Calculated properties

When Ge(111) with one H on every top Ge atom after H→F exchange of 2.4 per nm² (1.25 nm² surface cell) is calculated with r2SCAN+rVV10 (remark: from a provisional projection), the mean ICOHP per F-Ge bond, added F with 1 Ge neighbors is -6.62 eV and the mean ICOBI per F–Ge bond, added F with 1 Ge neighbors is 0.65.
We ran HSE06 on r2SCAN+rVV10 geometries on Pca2₁ ZrO₂ with Ge on 6.25% and Ti on 6.25% of the cation sites (zero stress, one Zr₂₈Ge₂Ti₂O₆₄ SQS supercell, coherent switching, oxygen moving across the cation planes, Pbcm pathway) (remark: the polar phase is strongly distorted) and found that its calculated band-gap energy (at the transition state) is 4.75 eV.
We ran DLPNO-CCSD(T)/CBS//B3LYP-D4 plus ωB97M-V/SMD solvation on the Si-Si bond oxidation of SiH₃-SiH₃ (silicon cluster model) by H₂O₂ in aqueous solution (4 additional explicit water molecules, 1 M etchant, stepwise oxidation) (remark: this method missed its lab check) and found that its ΔG‡ at 25 °C (maximum rise in G from the reactants or any prior minimum) is 128.4 kJ mol⁻¹ and its log10 of the pseudo-first-order Eyring rate constant per bond in s⁻¹ at 25 °C and 1 mol/L etchant is -9.7.
We ran GGA-PBEsol on the band of the symmetric N-C stretch of CH3 bonded to N (3 modes per cell) at the reacting site after the step O-H* + Hf(NMe2)4 → O-Hf(NMe2)3* + HNMe2 on Si₀.₅Ge₀.₅(100) dimer row with OH on Si and H on Ge in every dimer, alternating side to side (cell area 1.2 nm²) (remark: not checked against measurements; one random arrangement of the alloy; the product may have lower forms) and found that its IR intensity per cell from the dynamic dipole normal to the surface is 200 km/mol.
We ran a mean-field microkinetic model on rev-vdW-DF2 (worse than guessing on published processes) on the NbSi₂ film grown by thermal ALD from sequential Nb(CH₃)₃Cl₂ and SiH₄ exposures, in that order, on Si-terminated NbSi₂(101̄2) (doses: 10 Pa for 2 s then 100 Pa for 10 s, with 5 s purges) (remark: this model missed its lab check; the model has no sink for the precursor's carbon, so any that stays limits growth; some by-products' volatility is assumed; whether it grows is reversed if a metal atom can join or leave the film with one halogen; saturation is unsure, as dense layers rebuild the surface; no growth of NbSi2, with solid C favoured; that may be false, as this functional puts deposition too far uphill) and found that its net growth per cycle of niobium at a deposition temperature of 300 °C is 0.00 atoms/nm² and its net growth per cycle of silicon at a deposition temperature of 300 °C is 0.00 atoms/nm².
We ran GGA-PBEsol on a single Ru adatom on Cu(111) with Ti in a quarter of its top layer (remark: not checked against measurements; the added element's arrangement is assumed) and found that its barrier for replacement of a surface-layer atom by the adatom (exchange process) is 0.539 eV.
When C substituting for O paired with C substituting for O in baddeleyite (zirconium oxide) (charge +1, spin 1/2, on the O site with 3 Zr at a mean 2.09 Å and the O site with 3 Zr at a mean 2.09 Å, about C1 symmetry, nucleus: O with 4 Zr at 2.16 to 2.28 Å, 2.97 Å from the atom with the most spin) is calculated with HSE06 hybrid DFT, the p-projected spin magnetization within the atom's PAW sphere is 0.013 electrons.
We ran G0W0@ωB97X-D3(BJ)//ωB97X-D3(BJ) on gaseous MoF4(NH2) (name: amidotetrafluoromolybdenum) (remark: not checked against measurements) and found that its IE of occupied level 1, numbered from the top with degenerate levels merged is 9.9 eV, its IE of occupied level 2, numbered from the top with degenerate levels merged is 12.1 eV, its IE of occupied level 3, numbered from the top with degenerate levels merged is 14.2 eV, its IE of occupied level 4, numbered from the top with degenerate levels merged is 14.6 eV, its IE of occupied level 5, numbered from the top with degenerate levels merged is 15.1 eV and its IE of occupied level 6, numbered from the top with degenerate levels merged is 15.4 eV.
When (chd)Ir* -> Ir* + chd* on iridium(100) (chd: 1,3-cyclohexadiene) is calculated with rev-vdW-DF2 (remark: the barrier may be too low, as DFT didn't follow the whole path; the saddle is mainly another motion than the bond's breaking), the Ir–C distance in the transition state, breaking bond is 3.75 Å, the ν‡ (magnitude of the imaginary frequency, fixed slab) is 68 cm^-1, the net adsorbate charge at the transition state from Bader analysis is -0.12 e and the ZPE correction to Ea,fwd is -0.14 eV.
We ran B3LYP-D4/C-PCM on the transition state in the aqueous oxidation of the Ge-Ge bond of Ge(OGeH3)(GeH3)2-GeH3 (a cluster model of germanium under its native oxide) by H2O2 (3 further explicit waters, etchant at 1 mol/L, one-step oxidation; at this point: 2 Ge-O bonds form, Ge-Ge breaks and O-O breaks) and found that its Ge(central)–Ge(leaving) bond length is 2.552 Å, its absolute value of the imaginary frequency is 498 cm^-1, its incipient Ge–O bond length is 2.114 Å and its bond angle between the attacking and departing groups is 63 °.
When a Zn atom (neighbours O at 1.94, 1.96, 1.96 and 2.11 Å; nearest metal Zn at 2.72 Å; 2.5 Å from the defect) at an O vacancy (charge +2; the missing O was bonded to 4 Zn; nearest metals Zn at 2.1 Å, Zn at 2.4 Å, Zn at 2.5 Å, Zn at 3.1 Å and Zn at 3.2 Å) in a-InZnO (In:Zn = 1:5) is calculated with LAK on r2SCAN geometries (remark: such values missed their lab check; a learned potential made the glass; includes a lasting rearrangement of the glass), the electric quadrupole interaction constant C_Q(⁶⁷Zn) is 21.1 MHz and the η (EFG) is 0.54.
We ran PBEsol on rescaled r2SCAN geometries on a freestanding (100) thin film (t = 0.73 nm) of AlPt in P2₁3 (6-atomic-layer slab, both surfaces Al/Pt-terminated and cut 0.92 Å above the next Al/Pt layer, ordered H adlayer on the top surface at 4.2 atoms/nm²) and found that its density of states at the Fermi energy per conductor atom is 0.294 states/(eV atom).
When a Ga atom (bonded to 4 O; to 5 O without the defect; 2.18 Å from the defect) at an O vacancy with two H 4.2 and 7.2 Å away (charge +2; as one H on metal and a hydroxyl; the missing O was bonded to 3 Ga; the metals nearest to the vacant site are Ga at 1.9 Å, Ga at 2.2 Å, Ga at 2.3 Å, Ga at 3.0 Å and Ga at 3.0 Å) in a-InGaO (In:Ga = 1:5) is calculated with r2SCAN meta-GGA (remark: not checked against measurements; a learned potential made the glass; without the cell's charged background, about 0.2 eV higher per unit of positive charge; with the core hole its sign may differ), the ΔEB(Ga 1s, initial state) with respect to the pristine-film Ga average is 0.28 eV and the change in the atom's initial-state Ga 1s binding energy on introducing the defect is 0.33 eV.
We ran r2SCAN meta-GGA on N substituting for O paired with N substituting for O in cubic yttrium(III) oxide in Ia3̄ (charge +2, C2 symmetry, atom: one of the defect's two N, with 1 N and 3 Y as neighbours) and found that its single-atom spring constant k_max along the stiffest direction with all other atoms clamped is 54.5 eV/Å², its intermediate principal value of the onsite force-constant tensor Φii (all other atoms clamped) is 7.94 eV/Å² and its minimum principal value of the onsite force-constant tensor Φii (all other atoms clamped) is 2.95 eV/Å².
When solid Yb(C12H26N5)(C5H5)2 (C12H26N5 has SMILES CC(C)N=C(N=C(N(C)C)N(C)C)[N-]C(C)C) (molecular crystal, space group P1̄, Z = 2 in the primitive cell) is calculated with rev-vdW-DF2, the mass density is 1.612 g cm⁻³.
When Cd on Zn's site in MgZnSe2 in P-4m2 (an ordered alloy) is calculated with r2SCAN+rVV10 with HSE06 band edges, the only thermodynamically stable charge state is 0.00 e.